Crystal & Case & Functional & Remark & Arrhenius activation energy of the reaction from the adsorbed state (250 °C) [eV] & Log10 of the prefactor of the reaction from the adsorbed state in s⁻¹ (250 °C) & Log10 of the rate constant of the reaction from the adsorbed state in s⁻¹ (250 °C) & Log10 of the forward rate per site in s⁻¹, ignoring the reverse reaction (250 °C) \\
\hline
bare noncrystalline HfO$_{2}$ & reaction Ru(tmm)(CO)3 → RuC7H6O3* (in which its C bonds to the surface's O; Ru(tmm)(CO)3 = tricarbonyl(trimethylenemethane)ruthenium), 1.19 nm² cell, gas at 10 Pa & transition-state theory on r2SCAN+rVV10 & this method missed its lab check on sticking probabilities; one patch of a glass that a learned potential made; the adsorbed molecule has a nearly broken bond & 0.35 & 12.7 & 9.3 & 4.2 \\